First-principles data

According to PBEsol on HSE06 geometries, Hf on Al's site next to interstitial H in α-Al2O3 [R-3c] (charge +1, spin 1/2, about C1 symmetry, nucleus: Al with 6 O at 1.89 to 1.93 Å and 1 H at 1.93 Å, 1.93 Å from the atom with the most spin) (remark: this charge is never the stable one; the isotropic part lacks core polarization) has an isotropic ²⁷Al hyperfine coupling a of -10.6 MHz and an axial ²⁷Al hyperfine coupling b (A∥ = a + 2b) of 0.92 MHz.